Calculated properties

Ca3AsCl3 (space group Pm-3m, cubic), at the lattice parameters of Ca3PCl3 by PET-MAD-S 1.6 (machine-learned potential) => incompressibility 45 GPa
ZrTaB2 (space group P4/mmm, tetragonal) by MACE-MPA-0 (machine-learned potential) => incompressibility 223 GPa
Na3ScIn2S6 (space group C2/m, monoclinic) by GGA-PBEsol => formation energy -1.18 eV atom⁻¹
TaTiC (space group P3m1, trigonal) by r²SCAN => (ρλ)_ab 8.659 10⁻¹⁶ Ω m², ρ_0λ along c 7.781 10⁻¹⁶ Ω m²
ZnO, (0001) biaxial strain, ε = -0.5% by GGA-PBEsol => ε_zz (z normal to the (0001) plane) 0.505 %
B3 BeSe by PET-OMat-S (machine-learned potential) => volume per atom 17.4 Å³ per atom
NaInO2 (space group R-3m) by LDA => conduction-band effective mass 0.28 m_e
LuBS3 (space group R-3c, rhombohedral) by GGA-PBEsol => incompressibility 73 GPa